DFT results

We ran rev-vdW-DF2 on SiH3SiH2 adsorbed on Si-terminated C54-TiSi2(111) precovered with 8.8 Br per nm² (1.36 nm² cell) (remark: the surface itself rearranges; the layer rearranges into a higher form than its reference, and a lower one may exist; an adsorbed state may be short-lived; the layer has a lower arrangement that the search missed; the search may have missed a lower arrangement of the layer; may include a further rebuilding of the surface; the layer is metastable) and found that its shortest bond from adsorbate Si to surface Si is 2.38 Å, its shortest bond from adsorbate Si to surface Ti is 3.06 Å, its shortest bond from adsorbate H to surface Ti is 1.98 Å, its longest Si-H bond length within the adsorbate is 1.57 Å and its Si-Si bond length within the adsorbate is 2.37 Å.
We ran rev-vdW-DF2 on SiH2 adsorbed on the Si-terminated (112) surface of tetragonal WSi2 and found that its shortest bond from adsorbate Si to surface Si is 2.27 Å, its shortest bond from adsorbate Si to surface W is 2.61 Å and its Si-H bond length within the adsorbate is 1.50 Å.
We ran rev-vdW-DF2 on SiH3SiH2SiH2/NbSi2(10-12) (Si-terminated) (remark: some starts fell apart, so it may be short-lived) and found that its shortest bond from adsorbate Si to surface Si is 2.33 Å, its shortest bond from adsorbate Si to surface Nb is 2.73 Å, its shortest bond from adsorbate H to surface Nb is 1.92 Å, its longest Si-H bond length within the adsorbate is 1.72 Å and its longest Si-Si bond length within the adsorbate is 2.37 Å.
We ran rev-vdW-DF2 on SiI2CH3 on Si-terminated hexagonal MoSi2(10-11) (remark: the surface itself rearranges) and found that its shortest bond from adsorbate Si to surface Si is 2.35 Å, its shortest bond from adsorbate I to surface Si is 2.90 Å, its shortest bond from adsorbate I to surface Mo is 2.94 Å, its C-H bond length within the adsorbate is 1.10 Å, its C-Si bond length within the adsorbate is 1.88 Å and its longest Si-I bond length within the adsorbate is 2.68 Å.